DFT results

An O atom (bonded to 1 Ga and 2 Zn; 2.75 Å from the defect) at interstitial H (charge +1; as a hydroxyl; nearest metals Zn at 2.6 Å, Ga at 2.6 Å, Zn at 2.7 Å, In at 2.8 Å and In at 3.2 Å) in InGaZnO4 quenched into the amorphous state at 3 K ps⁻¹ was studied in r²SCAN (remark: not checked against measurements; a learned potential made the glass; includes a lasting rearrangement of the glass; without the cell's charged background, about 0.2 eV higher per unit of positive charge; with the core hole its sign may differ), where its initial-state O 1s binding-energy shift (relative to its element's mean in the defect-free film) equals -0.16 eV and its initial-state O 1s binding-energy shift (relative to the same atom without the defect) equals 0.28 eV.